Computed values

Task: estimate the LAK on r2SCAN geometries result for an O atom (bonded to 1 In and 2 Ga at 1.85 to 2.18 Å) in amorphous mixed oxide of indium, gallium and zinc in the atomic proportions 2:3:1 (defect-free, melt-quenched sample 5) (remark: such values missed their lab check; a learned potential made the glass).
Answer: NQCC C_Q for ¹⁷O 5.14 MHz

Task: estimate the r2SCAN result for an O atom (bonded to 3 In and 1 Ga; 3.77 Å from the defect) at an O vacancy holding one H (charge +1; as H on metal; the missing O was bonded to 2 In and 1 Ga; nearest metals In at 1.9 Å, Ga at 2.0 Å, In at 2.5 Å, In at 3.4 Å and In at 3.4 Å) in amorphous InGaO_x (In/Ga = 2/1) (remark: such values missed their lab check; a learned potential made the glass).
Answer: NQCC C_Q for ¹⁷O -2.14 MHz and quadrupole asymmetry parameter η 0.15